Calculated properties

Compound	System	Theory	Remark	Result
a-InGaZnO4 (cooling rate 270 K/ps)	O atom (bonded to 2 In and 1 Ga at 1.78 to 2.09 Å), defect-free, quenched sample 7	HSE06 on r2SCAN geometries	such values missed their lab check; a learned potential made the glass	quadrupole coupling C_Q of ¹⁷O 5.94 MHz
methyl-terminated amorphous SiO2 with residual OH (2.8 Si-CH3 and 1.4 OH per nm²), a model of SiOCH	reaction C-H* + RuO4 → C-(RuO4·H)* at a full inhibitor layer of butyltrihydroxysilane (bound by Si(nBu)(OH)3 → SiC4H11O3* + H*; 2.8 per nm²), 1.45 nm² cell	rev-vdW-DF2//r2SCAN+rVV10	not checked against measurements; an unconfirmed saddle; one patch of a glass that a learned potential made; the slab may have a lower form	transition-state energy (relative to the separated reactants) 1.08 eV; activation barrier (from the adsorbed state) 1.50 eV; shift of the transition-state energy by the inhibitor (inhibited less uninhibited surface, each at its best site) 0.25 eV
non-crystalline HfO2	reaction Hf-O + HBr → Hf-Br + H-O of one molecule with one Hf-O bond, at one 2.26 Å bond picked as typical, with the attacked Hf bonded to 7 O, and the leaving O to 4 Hf at angles of 103°, 114° and 137° to the bond, before the molecule comes	r2SCAN+rVV10	a learned potential made the glass	Bader charge of the attacked Hf 2.65 e; Bader charge of the leaving O -1.36 e